First-principles data

| compound | space group | experimental value | theory | formation energy [eV per atom] |
|---|---|---|---|---|
| anatase-type SnO2 | I41/amd | SnO2 (rutile, P42/mnm): formation enthalpy = -138.8 kcal/mol, or -2.006 eV/atom | PBEsol | -1.66 |